First-principles data

rhodium aluminide (P213, cubic) | r2SCAN | magnetic moment: 0.00 μB per atom
NASICON-type NaSn2(PO4)3 (R-3, rhombohedral) | r2SCAN | ρ_calc: 3.80 g/cm³ | energy above the lowest-energy combination of other phases: -33 meV/atom | cohesive energy: 5.15 eV/atom
In24GeBi22Te (P4mm, tetragonal) | r2SCAN+rVV10 | formation energy from the elements: -0.03 eV/atom
B7AsP6 (R3) | r2SCAN | shear elastic modulus: 168 GPa | Young's modulus E: 377 GPa